Relaxed structures from a DFT study of these cases:
- bis(1-dimethylamino-2-propoxo)nickel adsorbed on a full inhibitor layer of (dimethylamino)trimethylsilane (bound by SiMe3(NMe2) + H* → SiC3H9* + C2H7N; 2.8 per nm²) on amorphous SiO2 with 4.1 OH per nm²
- the reaction O-[C3H9Si]* + Ni(dmap)2 → O-Ni(dmap)* + [C3H9Si]dmap (Ni(dmap)2 = bis(1-dimethylamino-2-propoxo)nickel) at a full inhibitor layer of (dimethylamino)trimethylsilane (bound by SiMe3(NMe2) + H* → SiC3H9* + C2H7N; 2.8 per nm²) on amorphous SiO2 with 4.1 OH per nm²
- the reaction O-H* + Ni(dmap)2 → O-Ni(dmap)* + Hdmap (Ni(dmap)2 = bis(1-dimethylamino-2-propoxo)nickel) at a full inhibitor layer of (dimethylamino)trimethylsilane (bound by SiMe3(NMe2) + H* → SiC3H9* + C2H7N; 2.8 per nm²) on amorphous SiO2 with 4.1 OH per nm²
- bis(1-dimethylamino-2-propoxo)nickel adsorbed on a full inhibitor layer of (dimethylamino)trimethylsilane (bound by SiMe3(NMe2) + H* → SiC3H9* + C2H7N; 2.8 per nm²), less one molecule per cell, on amorphous SiO2 with 4.1 OH per nm²
- the reaction O-[C3H9Si]* + Ni(dmap)2 → O-Ni(dmap)* + [C3H9Si]dmap (Ni(dmap)2 = bis(1-dimethylamino-2-propoxo)nickel) at a full inhibitor layer of (dimethylamino)trimethylsilane (bound by SiMe3(NMe2) + H* → SiC3H9* + C2H7N; 2.8 per nm²), less one molecule per cell, on amorphous SiO2 with 4.1 OH per nm²
- the reaction O-H* + Ni(dmap)2 → O-Ni(dmap)* + Hdmap (Ni(dmap)2 = bis(1-dimethylamino-2-propoxo)nickel) at a full inhibitor layer of (dimethylamino)trimethylsilane (bound by SiMe3(NMe2) + H* → SiC3H9* + C2H7N; 2.8 per nm²), less one molecule per cell, on amorphous SiO2 with 4.1 OH per nm²

They can include metastable forms and reference structures, such as a clean host or a free molecule. Learned potentials proposed many of the starting structures, and made any amorphous part.

A slab (C19H60N2NiO62Si32), relaxed in r2SCAN+rVV10 with the first 34 atoms held:
176
Lattice="12.0481 0 0 -0.1842 12.0409 0 0 0 30" pbc="T T F"
H 6.495 8.504 6
H 1.397 2.37 6.221
H 5.891 4.253 6.189
H 11.44 11.547 6.236
O 0.269 11.591 6.618
O 0.771 2.226 6.933
O 8.161 3.645 7.092
H 10.633 4.226 7.212
Si 6.606 3.958 7.436
Si 6.571 8.685 7.449
Si 0.771 0.764 7.654
O 7.192 10.182 7.744
H 2.94 4.14 7.884
Si 9.444 3.98 8.027
O 5.941 2.668 8.148
O 7.549 7.546 8.092
O 5.076 8.57 8.086
O 2.237 0.405 8.21
O 6.488 5.182 8.481
O 9.145 0.083 8.704
O 11.695 0.874 8.784
O 9.067 5.368 8.81
O 3.884 10.753 8.875
O 9.703 2.679 8.951
Si 7.654 6.183 8.968
Si 7.948 10.878 9.001
Si 3.326 0.06 9.346
Si 10.2 1.178 9.301
Si 4.285 9.267 9.312
O 8.806 9.659 9.647
O 2.968 8.441 9.835
O 6.863 11.426 10.101
O 5.329 9.28 10.562
O 2.308 11.819 10.685
Si 3.007 4.303 9.326
O 3.029 5.899 9.452
O 4.47 1.161 9.661
Si 5.352 2.518 9.654
O 4.368 3.741 9.989
O 1.788 3.615 10.143
O 7.305 6.462 10.516
Si 2.854 7.019 10.571
O 6.542 2.643 10.75
O 10.326 1.103 10.91
Si 9.209 9.497 11.216
O 1.408 6.773 11.265
O 10.675 10.066 11.511
O 11.743 3.256 11.563
O 4.14 7.03 11.577
Si 1.31 3.321 11.667
O 9.022 7.98 11.711
Si 7.103 11.48 11.717
O 9.034 3.186 11.755
Si 10.445 2.373 11.928
Si 7.693 7.082 11.945
Si 4.979 8.394 11.913
Si 7.59 2.469 11.964
Si 1.999 0.302 12.125
O 7.883 0.884 12.076
O 8.19 10.375 12.098
O 2.005 1.936 12.194
O 0.297 11.891 12.361
O 6.417 7.952 12.529
O 1.72 4.577 12.639
Si 1.165 6.114 12.738
Si 11.382 10.69 12.825
O 5.892 11.215 12.763
O 3.997 9.244 12.87
O 8.029 5.955 13.035
O 2.725 11.6 13.249
O 11.71 6.104 13.338
O 10.672 1.89 13.443
O 7.029 2.88 13.429
O 0.225 9.453 13.368
O 1.917 7.209 13.693
Si 3.345 10.265 13.944
O 10.332 11.356 13.892
Si 1.111 8.493 14.331
Si 5.901 11.322 14.405
Si 10.179 0.802 14.529
H 4.184 3.345 14.613
Si 8.367 6.076 14.626
H 1.658 1.527 14.693
O 6.043 0.846 14.783
O 8.618 1.16 14.822
Si 7.21 1.955 14.762
H 4.982 4.916 14.765
O 9.734 6.921 14.825
H 6.65 7.477 14.797
Si 11.287 6.48 14.895
O 2.284 9.463 14.871
O 4.505 10.726 14.952
O 7.104 10.538 15.117
C 4.449 4.137 15.318
O 8.673 4.671 15.323
O 7.12 6.84 15.347
O 0.061 7.836 15.363
H 1.05 2.963 15.515
C 1.484 1.97 15.673
H 7.971 4.114 15.703
H 3.514 4.57 15.686
O 11.677 5.26 15.842
O 10.913 0.949 15.942
H 9.887 10.153 15.929
H 0.386 10.615 16.046
H 2.459 2.093 16.147
O 6.925 2.892 16.056
H 9.312 8.575 16.422
Si 0.336 0.946 16.712
Si 5.497 3.5 16.714
C 9.288 9.634 16.678
Si 7.571 10.321 16.712
H 1.482 6.473 16.821
H 11.534 5.24 16.861
C 0.666 11.21 16.914
H 4.511 1.249 17.044
H 6.325 8.202 17.114
H 1.744 11.102 17.056
H 9.84 3.248 17.201
H 8.579 0.558 17.338
H 6.815 5.48 17.424
H 3.109 6.927 17.398
H 6.825 0.445 17.532
C 6.33 9.204 17.545
H 5.323 9.623 17.467
C 2.035 6.938 17.631
H 9.78 9.778 17.642
C 7.579 11.94 17.641
C 4.683 2.125 17.673
H 1.7 7.967 17.743
H 1.552 4.388 17.795
H 9.4 5.659 17.752
H 0.166 10.767 17.781
C 6.02 4.875 17.864
H 3.719 2.441 18.078
H 8.373 3.494 18.145
H 5.186 5.553 18.06
C 9.46 3.566 18.172
C 0.193 1.669 18.418
H -0.018 2.739 18.429
H 3.195 4.68 18.43
O 11.309 5.126 18.351
H 5.31 1.822 18.516
C 9.903 4.986 18.469
H 9.607 7.663 18.526
C 2.124 4.765 18.64
H 6.569 9.113 18.609
H 7.705 11.721 18.707
H 6.365 4.486 18.825
H 1.148 1.5 18.929
H 9.833 2.884 18.937
N 1.781 6.177 18.873
H 11.471 1.156 18.999
H 1.878 4.18 19.525
Ni -0.03 6.416 19.493
H 3.647 6.85 19.65
C 9.634 7.802 19.603
H 2.105 8.789 19.702
H 10.239 8.676 19.837
C 9.534 5.382 19.882
H 8.453 5.514 20.023
C 2.608 6.723 19.986
H 8.61 7.94 19.975
N 10.254 6.627 20.241
C 1.945 7.999 20.462
H 9.888 4.604 20.563
O 0.585 7.713 20.612
H 2.578 5.993 20.799
C 10.244 6.811 21.702
H 3.596 8.733 21.671
C 2.535 8.488 21.774
H 10.804 7.709 21.944
H 9.21 6.888 22.057
H 2.006 9.383 22.102
H 10.731 5.958 22.172
H 2.419 7.721 22.544

A slab (C9H36O60Si32), relaxed in r2SCAN+rVV10 with the first 34 atoms held:
137
Lattice="12.0481 0 0 -0.1842 12.0409 0 0 0 27.5" pbc="T T F"
H 6.495 8.504 6
H 1.397 2.37 6.221
H 5.891 4.253 6.189
H 11.44 11.547 6.235
O 0.269 11.591 6.618
O 0.771 2.226 6.933
O 8.161 3.645 7.092
H 10.633 4.226 7.212
Si 6.606 3.958 7.436
Si 6.571 8.685 7.449
Si 0.771 0.764 7.654
O 7.192 10.182 7.743
H 2.94 4.14 7.884
Si 9.444 3.98 8.027
O 5.941 2.668 8.148
O 7.549 7.546 8.092
O 5.076 8.57 8.086
O 2.237 0.405 8.21
O 6.488 5.182 8.481
O 9.145 0.083 8.704
O 11.695 0.874 8.784
O 9.067 5.368 8.81
O 3.884 10.753 8.875
O 9.703 2.679 8.951
Si 7.654 6.183 8.968
Si 7.948 10.878 9
Si 3.326 0.06 9.347
Si 10.2 1.178 9.301
Si 4.285 9.267 9.312
O 8.806 9.659 9.647
O 2.968 8.441 9.835
O 6.863 11.426 10.101
O 5.329 9.28 10.562
O 2.308 11.819 10.685
Si 3.013 4.302 9.327
O 3.041 5.898 9.452
O 4.472 1.16 9.661
Si 5.356 2.515 9.656
O 4.373 3.74 9.991
O 1.795 3.616 10.149
O 7.289 6.453 10.516
Si 2.86 7.019 10.569
O 6.542 2.639 10.758
O 10.337 1.1 10.907
Si 9.212 9.48 11.212
O 1.414 6.775 11.259
O 10.693 10.014 11.502
O 11.738 3.276 11.555
O 4.139 7.038 11.584
O 9.041 3.187 11.745
Si 1.306 3.326 11.669
O 9.007 7.962 11.704
Si 7.114 11.476 11.719
Si 10.451 2.374 11.916
Si 7.671 7.079 11.943
Si 4.971 8.406 11.919
Si 7.6 2.464 11.965
Si 1.994 0.294 12.13
O 7.898 0.881 12.071
O 8.204 10.369 12.091
O 1.97 1.929 12.201
O 0.31 11.831 12.373
O 6.41 7.962 12.531
O 1.717 4.583 12.642
Si 1.184 6.13 12.737
Si 11.379 10.64 12.828
O 5.916 11.215 12.782
O 3.991 9.258 12.877
O 7.986 5.951 13.046
O 11.727 6.135 13.333
O 2.741 11.624 13.256
O 10.69 1.878 13.424
O 7.069 2.878 13.439
O 0.182 9.395 13.419
O 1.946 7.224 13.684
O 10.299 11.317 13.848
Si 3.353 10.287 13.956
Si 1.133 8.482 14.363
Si 5.928 11.325 14.427
Si 10.209 0.763 14.493
Si 8.352 6.159 14.621
H 4.238 3.523 14.678
O 9.714 7.036 14.718
O 6.084 0.853 14.804
O 8.663 1.152 14.827
Si 7.258 1.953 14.776
H 5.196 5.006 14.787
H 6.63 7.547 14.817
H 1.885 1.798 14.937
Si 11.244 6.539 14.86
O 2.27 9.505 14.882
O 4.52 10.74 14.956
O 7.122 10.536 15.147
H 0.818 3.192 15.188
C 4.607 4.29 15.365
O 8.725 4.79 15.386
O 7.116 6.911 15.354
O 0.134 7.759 15.415
C 1.376 2.401 15.693
H 8.046 4.162 15.712
H 3.736 4.82 15.759
O 11.022 0.864 15.857
H 10.57 4.777 15.924
O 11.39 5.292 15.874
O 7.027 2.918 16.058
H 2.147 2.884 16.296
H 9.279 8.613 16.337
H 9.97 10.234 16.373
H 1.324 11.279 16.559
Si 5.613 3.555 16.746
Si 0.262 1.37 16.766
C 9.229 9.579 16.837
Si 7.534 10.318 16.765
H 4.41 1.388 16.942
H 6.181 8.256 17.11
H 8.56 0.556 17.349
C 0.953 11.891 17.385
H 6.803 0.466 17.532
H 6.735 5.642 17.471
H 5.249 9.713 17.486
C 4.682 2.201 17.618
C 6.235 9.247 17.56
C 7.551 11.955 17.661
H 11.139 3.278 17.832
H 9.52 9.438 17.881
H 1.996 0.119 18.006
H 3.758 2.613 18.037
C 6.202 4.827 17.961
H 0.287 11.268 17.986
C 11.62 2.361 18.181
H 5.256 1.787 18.449
H 5.352 5.263 18.492
H 6.463 9.118 18.622
H 10.882 1.781 18.74
H 6.864 4.376 18.705
H 7.666 11.76 18.732
H 0.362 2.654 18.878

A slab (C14H47NNiO61Si32), relaxed in r2SCAN+rVV10 with the first 34 atoms held:
156
Lattice="12.0481 0 0 -0.1842 12.0409 0 0 0 30" pbc="T T F"
H 6.495 8.504 6
H 1.397 2.37 6.221
H 5.891 4.253 6.189
H 11.44 11.547 6.235
O 0.269 11.591 6.618
O 0.771 2.226 6.933
O 8.161 3.645 7.092
H 10.633 4.226 7.212
Si 6.606 3.958 7.436
Si 6.571 8.685 7.449
Si 0.771 0.764 7.654
O 7.192 10.182 7.744
H 2.94 4.14 7.884
Si 9.444 3.98 8.027
O 5.941 2.668 8.148
O 7.549 7.546 8.092
O 5.076 8.57 8.086
O 2.237 0.405 8.21
O 6.488 5.182 8.481
O 9.145 0.083 8.704
O 11.695 0.874 8.784
O 9.067 5.368 8.81
O 3.884 10.753 8.875
O 9.703 2.679 8.951
Si 7.654 6.183 8.968
Si 7.948 10.878 9.001
Si 3.326 0.06 9.346
Si 10.2 1.178 9.301
Si 4.285 9.267 9.312
O 8.806 9.659 9.647
O 2.968 8.441 9.835
O 6.863 11.426 10.101
O 5.329 9.28 10.562
O 2.308 11.819 10.685
Si 3 4.304 9.332
O 2.99 5.898 9.487
O 4.468 1.165 9.663
Si 5.354 2.521 9.658
O 4.369 3.748 9.986
O 1.789 3.605 10.153
O 7.295 6.467 10.512
Si 2.846 7.031 10.598
O 6.538 2.644 10.766
O 10.347 1.105 10.907
Si 9.226 9.481 11.204
O 1.419 6.808 11.343
O 10.71 10.027 11.456
O 11.741 3.284 11.585
O 4.142 7.04 11.591
Si 1.309 3.332 11.68
O 9.025 7.966 11.707
Si 7.126 11.472 11.716
O 9.045 3.181 11.761
Si 10.456 2.37 11.929
Si 7.687 7.082 11.942
Si 4.984 8.405 11.919
Si 7.6 2.461 11.971
Si 2.018 0.306 12.132
O 7.904 0.878 12.065
O 8.222 10.372 12.086
O 1.98 1.938 12.209
O 0.342 11.829 12.397
O 6.422 7.961 12.532
O 1.743 4.583 12.653
Si 1.199 6.12 12.809
Si 11.397 10.628 12.791
O 5.936 11.2 12.784
O 3.997 9.261 12.868
O 8.004 5.938 13.022
O 2.805 11.667 13.241
O 0.203 9.362 13.336
O 10.701 1.844 13.426
O 11.755 6.068 13.444
O 7.067 2.855 13.451
O 1.941 7.216 13.779
O 10.299 11.275 13.809
Si 3.385 10.316 13.935
Si 1.153 8.538 14.353
Si 5.96 11.301 14.429
Si 10.217 0.713 14.476
Si 8.388 6.053 14.603
H 4.252 3.448 14.679
O 9.719 6.972 14.737
O 6.108 0.824 14.816
O 8.678 1.117 14.826
Si 7.278 1.929 14.783
H 1.45 2.075 14.764
H 5.218 4.927 14.757
O 2.268 9.578 14.844
H 6.615 7.367 14.866
Si 11.249 6.514 14.951
O 4.55 10.72 14.957
O 7.153 10.502 15.141
C 4.621 4.23 15.349
O 8.805 4.655 15.264
O 7.134 6.74 15.381
O 0.065 7.925 15.412
H 0.637 3.444 15.544
C 1.201 2.526 15.729
H 8.152 4.09 15.711
H 3.748 4.774 15.721
O 11.04 0.747 15.837
O 7.042 2.87 16.083
H 2.15 2.794 16.199
O 11.661 5.638 16.204
H 9.282 8.536 16.37
H 9.986 10.152 16.359
H 1.685 11.505 16.419
Si 5.624 3.509 16.741
Si 0.242 1.31 16.758
C 9.242 9.516 16.843
Si 7.547 10.255 16.756
H 4.41 1.347 16.933
Ni 0.578 7.046 17.046
H 6.264 8.149 17.095
C 1.128 11.921 17.261
H 8.524 0.504 17.359
H 5.247 9.573 17.356
H 6.685 5.622 17.483
C 6.245 9.156 17.512
H 6.773 0.367 17.565
C 4.672 2.163 17.61
H 1.401 4.385 17.618
O 1.501 8.461 17.647
H 0.557 11.095 17.694
C 7.537 11.879 17.677
H 10.772 2.851 17.934
H 2.799 5.431 17.947
H 9.538 9.401 17.89
H 2.047 0.201 18.006
H 3.74 2.578 18.007
C 6.193 4.78 17.971
C 11.478 2.079 18.25
H 3.274 7.595 18.287
C 1.871 5.032 18.354
H 5.229 1.75 18.453
H 11.288 4.949 18.527
H 5.348 5.173 18.543
H 6.407 9.073 18.591
H 6.893 4.332 18.682
N 0.95 6.145 18.655
C 2.373 8.105 18.682
H 3.296 10.037 18.74
H 7.673 11.674 18.743
H 10.919 1.317 18.8
H 0.149 2.526 18.939
C 11.756 5.615 19.245
H 2.089 4.469 19.271
C 2.824 9.343 19.436
H 11.084 6.444 19.458
C 1.598 7.144 19.563
H 1.963 9.845 19.882
H 0.796 7.701 20.052
H -0.066 5.075 20.173
H 3.544 9.094 20.22
H 2.193 6.622 20.324

A slab (C19H60N2NiO62Si32), relaxed in r2SCAN+rVV10 with the first 34 atoms held:
176
Lattice="12.0481 0 0 -0.1842 12.0409 0 0 0 30" pbc="T T F"
H 6.495 8.504 6
H 1.397 2.37 6.221
H 5.891 4.253 6.189
H 11.44 11.547 6.235
O 0.269 11.591 6.618
O 0.771 2.226 6.933
O 8.161 3.645 7.092
H 10.633 4.226 7.212
Si 6.606 3.958 7.436
Si 6.571 8.685 7.449
Si 0.771 0.764 7.654
O 7.192 10.182 7.744
H 2.94 4.14 7.884
Si 9.444 3.98 8.027
O 5.941 2.668 8.148
O 7.549 7.546 8.092
O 5.076 8.57 8.086
O 2.237 0.405 8.21
O 6.488 5.182 8.481
O 9.145 0.083 8.704
O 11.695 0.874 8.784
O 9.067 5.368 8.81
O 3.884 10.753 8.875
O 9.703 2.679 8.951
Si 7.654 6.183 8.968
Si 7.948 10.878 9.001
Si 3.326 0.06 9.346
Si 10.2 1.178 9.301
Si 4.285 9.267 9.312
O 8.806 9.659 9.647
O 2.968 8.441 9.835
O 6.863 11.426 10.101
O 5.329 9.28 10.562
O 2.308 11.819 10.685
Si 3.034 4.302 9.332
O 3.114 5.896 9.468
O 4.489 1.146 9.662
Si 5.38 2.497 9.674
O 4.38 3.71 10.006
O 1.784 3.661 10.145
O 7.242 6.481 10.492
Si 2.882 7.023 10.569
O 6.553 2.603 10.82
O 10.305 1.04 10.9
O 1.419 6.796 11.213
Si 9.188 9.434 11.213
O 11.709 3.208 11.539
O 10.664 9.97 11.481
O 4.116 7.071 11.631
Si 1.272 3.341 11.651
O 8.984 7.912 11.709
Si 7.099 11.422 11.729
O 9.072 3.082 11.904
Si 7.603 7.09 11.933
Si 4.948 8.446 11.938
Si 10.501 2.23 11.977
Si 7.596 2.362 12.044
Si 1.932 0.332 12.088
O 7.937 0.8 12.075
O 8.164 10.296 12.103
O 1.969 1.963 12.178
O 0.226 11.902 12.197
O 6.393 8.014 12.516
O 1.611 4.612 12.631
Si 1.11 6.167 12.672
Si 11.429 10.64 12.736
O 5.912 11.231 12.824
O 3.962 9.334 12.867
O 7.795 5.88 12.972
O 11.595 6.276 13.099
O 0.423 9.467 13.144
O 2.59 11.646 13.26
H 9.374 3.883 13.406
O 10.83 1.734 13.458
O 7.097 2.691 13.559
O 1.858 7.183 13.712
Si 3.26 10.339 13.934
O 10.436 11.2 13.886
O 9.445 4.292 14.288
Si 1.103 8.539 14.272
Si 8.533 5.642 14.388
Si 5.895 11.197 14.476
Si 10.459 0.632 14.637
Si 11.136 6.652 14.636
O 9.54 6.901 14.639
H 0.323 2.982 14.712
H 5.707 7.014 14.673
O 8.88 1.037 14.873
Si 7.473 1.799 14.9
O 2.259 9.48 14.894
O 4.371 10.911 14.933
O 6.368 0.631 15.049
H 1.804 3.781 15.243
H 4.284 7.946 15.166
O -0.113 7.96 15.166
O 6.778 10.037 15.157
H 11.036 4.649 15.345
H 1.577 2.031 15.463
C 1.081 3.004 15.493
C 5.244 7.549 15.498
O 11.536 5.432 15.626
O 7.526 5.476 15.627
H 4.557 4.033 15.715
H 4.249 2.297 15.792
H 7.46 4.535 15.873
O 11.283 0.75 15.964
O 7.288 2.78 16.186
H 5.029 6.808 16.276
Si 6.309 8.866 16.272
C 4.483 3.178 16.395
H 8.636 7.976 16.399
H 9.98 3.141 16.533
H 2.871 11.442 16.776
H 10.066 9.58 16.916
H 9.023 11.359 16.869
O -0.089 10.332 17.003
H 3.638 3.369 17.06
C 7.826 8.197 17.088
Si 0.348 3.297 17.18
H 1.544 5.425 17.209
Ni 0.332 0.047 17.333
H 2.887 1.067 17.341
Si 6.073 2.971 17.33
H 4.266 9.809 17.321
C 10.546 3.432 17.417
H -0.075 7.82 17.376
H 8.741 0.842 17.614
H 7.577 7.274 17.616
C 10.889 9.684 17.637
C 3.001 0.035 17.657
H 10.247 4.442 17.704
C 5.278 9.59 17.65
H 6.282 5.411 17.786
H 8.181 8.921 17.822
C 8.779 11.835 17.814
H 6.003 0.573 17.957
C 1.246 4.736 18.001
H 1.884 9.621 17.993
O 0.728 1.871 18.065
C 11.291 8.268 18.09
H 5.713 10.492 18.086
H 10.263 2.733 18.207
H 10.408 7.629 18.171
H 7.877 11.35 18.229
H 3.738 11.962 18.236
C 6.471 4.488 18.333
H 5.22 8.841 18.447
C 6.066 1.521 18.491
N 1.66 11.648 18.471
H 2.147 4.462 18.552
H 7.519 4.491 18.642
H 0.594 5.294 18.676
N 9.897 11.742 18.734
C 1.893 10.252 18.877
C 10.343 10.37 18.898
H 6.972 1.506 19.1
H 2.408 2.383 19.14
H 11.781 8.285 19.068
H 5.211 1.594 19.169
H 5.856 4.491 19.237
C 1.446 1.882 19.306
H 9.528 9.734 19.3
H 2.857 10.187 19.394
H 1.099 9.929 19.543
C 1.693 0.432 19.677
H 11.131 10.374 19.66
H 9.44 1.317 19.896
C 9.704 0.263 20.014
H 0.837 0.035 20.227
H 0.57 3.649 20.217
H 2.584 0.352 20.317
C 0.685 2.586 20.414
H 11.746 2.138 20.522
H 8.651 11.784 20.461
H 10.535 0.189 20.719
H 1.224 2.473 21.358

A slab (C11H39NNiO61Si31), relaxed in r2SCAN+rVV10 with the first 34 atoms held:
144
Lattice="12.0481 0 0 -0.1842 12.0409 0 0 0 30" pbc="T T F"
H 6.495 8.504 6
H 1.397 2.37 6.221
H 5.891 4.253 6.189
H 11.44 11.547 6.235
O 0.269 11.591 6.618
O 0.771 2.226 6.933
O 8.161 3.645 7.092
H 10.633 4.226 7.212
Si 6.606 3.958 7.436
Si 6.571 8.685 7.449
Si 0.771 0.764 7.654
O 7.192 10.182 7.744
H 2.94 4.14 7.884
Si 9.444 3.98 8.027
O 5.941 2.668 8.148
O 7.549 7.546 8.092
O 5.076 8.57 8.086
O 2.237 0.405 8.21
O 6.488 5.182 8.481
O 9.145 0.083 8.704
O 11.695 0.874 8.784
O 9.067 5.368 8.81
O 3.884 10.753 8.875
O 9.703 2.679 8.951
Si 7.654 6.183 8.968
Si 7.948 10.878 9.001
Si 3.326 0.06 9.346
Si 10.2 1.178 9.301
Si 4.285 9.267 9.312
O 8.806 9.659 9.647
O 2.968 8.441 9.835
O 6.863 11.426 10.101
O 5.329 9.28 10.562
O 2.308 11.819 10.685
Si 3 4.298 9.338
O 2.986 5.891 9.475
Si 5.348 2.518 9.649
O 4.467 1.165 9.66
O 4.379 3.751 9.988
O 1.807 3.576 10.169
O 7.301 6.464 10.509
Si 2.848 7.026 10.591
O 6.554 2.615 10.737
O 10.334 1.083 10.899
Si 9.164 9.485 11.241
O 1.423 6.821 11.32
O 11.739 3.262 11.578
O 4.155 7.019 11.568
O 10.595 10.089 11.639
Si 1.317 3.333 11.702
O 9.014 7.959 11.726
Si 7.075 11.487 11.714
O 9.036 3.17 11.812
Si 10.464 2.343 11.899
Si 4.998 8.376 11.905
Si 7.574 2.427 11.965
Si 7.676 7.068 11.95
Si 1.979 0.267 12.141
O 7.94 0.863 12.064
O 8.105 10.332 12.111
O 1.936 1.906 12.24
O 0.3 11.78 12.417
O 6.428 7.947 12.521
O 1.732 4.604 12.645
O 5.833 11.354 12.738
Si 1.165 6.167 12.795
O 4.054 9.261 12.844
Si 11.384 10.606 12.95
O 7.963 5.886 12.989
O 11.658 6.003 13.255
O 2.722 11.575 13.251
O 10.655 1.812 13.394
O 6.973 2.843 13.41
O 0.082 9.325 13.546
H 9.252 3.761 13.574
O 1.791 7.247 13.817
Si 3.359 10.227 13.925
O 10.451 11.308 14.169
Si 5.879 11.384 14.383
O 9.178 4.088 14.482
Si 8.507 5.585 14.481
Si 10.163 0.864 14.594
Si 0.97 8.527 14.683
Si 7.198 2.025 14.816
Si 11.256 6.213 14.837
O 2.373 9.39 14.849
O 6.062 0.878 14.871
O 8.61 1.223 14.877
O 9.683 6.621 14.858
O 4.495 10.775 14.936
H 3.909 2.648 14.97
H 4.377 4.349 14.965
O 7.112 10.557 14.984
H 11.032 4.136 15.53
O 0.031 7.425 15.487
C 4.077 3.517 15.61
O 7.35 5.644 15.595
H 9.502 8.864 15.618
H 2.385 0.669 15.72
O 11.592 4.896 15.728
H 6.162 7.723 15.787
O 11.034 1.004 15.911
H 7.15 4.744 15.904
Ni 11.684 11.422 15.861
O 6.861 2.987 16.079
H 3.123 3.794 16.067
O 0.317 9.703 16.068
H 1.177 1.864 16.262
C 9.128 9.299 16.543
Si 7.349 9.808 16.456
C 1.84 1.062 16.579
C 6.122 8.423 16.621
H 5.111 8.833 16.68
H 9.742 10.178 16.773
Si 5.391 3.211 16.888
H 2.532 10.791 16.875
H 2.473 8.22 17.081
N 0.845 12.02 17.18
H 2.552 1.434 17.318
H 9.293 8.564 17.335
H 4.82 0.847 17.394
H 5.642 5.629 17.417
C 0.838 9.617 17.407
H 6.315 7.852 17.533
C 1.692 10.854 17.567
H 7.558 11.979 17.648
H 0.977 7.473 17.672
C 1.611 8.352 17.738
C 7.042 11.032 17.83
H 11.67 1.273 18.05
C 5.068 1.736 17.975
C 5.603 4.699 17.983
H 5.98 11.241 17.962
H -0.028 9.673 18.084
C 0.31 0.497 18.367
H 5.95 1.513 18.577
H 6.509 4.632 18.59
H 2.069 10.997 18.585
H 4.247 1.947 18.665
H 4.75 4.758 18.665
H 1.983 8.439 18.761
H 7.416 10.626 18.775
H 11.621 11.726 18.835
H 1.042 0.896 19.076

A molecule (C8H21NOSi), relaxed in r2SCAN+rVV10:
32
C8H21NOSi
Si -1.249 1.339 -0.56
C 0.019 1.236 -1.926
H -0.239 1.915 -2.743
H 1.018 1.51 -1.581
H 0.073 0.22 -2.321
C -2.96 1.02 -1.214
H -3.695 1.036 -0.406
H -3.014 0.041 -1.695
H -3.252 1.773 -1.949
C -1.144 3.023 0.246
H -0.162 3.187 0.699
H -1.895 3.134 1.031
H -1.3 3.822 -0.483
O -1.003 0.163 0.574
C 0.225 -0.029 1.262
C 0.02 0.254 2.74
C 0.683 -1.464 1.033
N 1.077 -1.732 -0.34
C 2.412 -1.239 -0.62
C 0.988 -3.146 -0.649
H 0.988 0.66 0.871
H -0.346 1.27 2.882
H -0.72 -0.436 3.152
H 0.953 0.139 3.295
H -0.168 -2.105 1.28
H 1.498 -1.71 1.742
H 3.184 -1.759 -0.022
H 2.48 -0.173 -0.405
H 2.644 -1.382 -1.676
H -0.034 -3.493 -0.5
H 1.26 -3.311 -1.693
H 1.66 -3.763 -0.022
